First-principles data

Compound  Space group  Method  Result
CdOHBr  P21/c  at 0 K, the Pockels tensor  maximum clamped Pockels coefficient r^S 0.00 pm/V; maximum clamped electro-optic figure of merit n³r/ε (ε along the field) 0.00 pm/V; maximum clamped electro-optic figure of merit n³r 0.00 pm/V
MgLi2Sb  F-43m  r2SCAN  spectral width of the transparent region above the lowest plasmon frequency 0.00 eV; width of the photon-energy interval showing hyperbolic behaviour 0.00 eV; CIELAB chroma C*_ab 36; CIE 1976 lightness (L*) 62; CIELAB a* 36; CIELAB b* -6
In2LaCa  I4/mmm  r2SCAN  total magnetic moment per atom 0.0 μB/atom
Li2Cs3GeAs3  P-62m  r2SCAN+rVV10  theoretical density 4.20 g/cm³; energy above the convex hull of competing phases 36 meV/atom; energy of cohesion 2.71 eV per atom
Ba3SbBr3  Pm-3m  r2SCAN+rVV10, with polar phonons by Feynman's polaron  electron large-polaron effective mass 0.765 m₀; Fröhlich polaron mass for holes 0.547 m₀
Rh3NdP  P4mm  r2SCAN  average Rh 3d5/2 screening shift 0.33 eV
TiWB4  Immm  r2SCAN  formation energy from the elements -0.7 eV per atom
MoCrMgO4  C2  HSE06  maximum local magnetic moment 2.46 Bohr magnetons; magnetization 0.00 T